| compound | case | functional | remark | effective coordination number averaged over Gd sites | mean distance from Gd to its bonded neighbours [Å] | average net Bader charge per Gd atom [e] | minimum Gd–Gd separation [Å] | closest Gd-to-O-vacancy distance [Å] | average change in bond vectors far from the dopants [Å] |
|---|---|---|---|---|---|---|---|---|---|
| a free-standing (010) film of 6 cation layers cut from polar orthorhombic (Pca21) HfO2 | polar axis c, 2×1 cell, bare, doped with 2 Gd for Hf and 1 O vacancy per 53 Å² cell, dopants in the outermost cation layer at the face with the higher vacuum level before doping | r2SCAN+rVV10 | not checked against measurements | 5.0 | 2.228 | 2.06 | 3.55 | 2.05 | 0.01 |
| free-standing (101) slab of tetragonal (P42/nmc) Hf0.5Zr0.5O2 with 6 cation layers | indexed on a 3.6 × 3.6 × 5.2 Å cell, Hf and Zr in alternate planes, with 2 H2O taken up on each face, doped with 2 Gd for Hf and 1 O vacancy per 45 Å² cell, dopants in the middle layers | r2SCAN+rVV10 | not checked against measurements | 7.4 | 2.341 | 2.13 | 3.56 | 3.98 | 0.11 |